{"compound": "RhNiMg₄", "space_group": "Cmmm", "system": "-2% biaxial strain parallel to (010)", "method": "HISS", "computed band gap [eV]": 0.00}
{"compound": "scheelite-type VLuO₄", "space_group": "I4₁/a", "system": "[100], [001] shear strain component = +4.5%", "lab value": "unstrained VLuO4 (I41/amd): band gap = 3.8 eV (single crystal)", "method": "DD-RSH-CAM+SOC", "computed band gap [eV]": 5.52}
{"compound": "CdBe4S2Se3", "space_group": "Imm2", "system": "+3% uniaxial strain along [010], other dimensions held", "method": "r²SCAN", "computed band gap [eV]": 2.60}
{"compound": "Cd₄Mg₂Te₂SSe₃", "space_group": "Cm", "system": "lattice parameters set to Mg₂Ge₄Te₂SSe₃ values", "method": "HSEsol", "computed band gap [eV]": 0.00}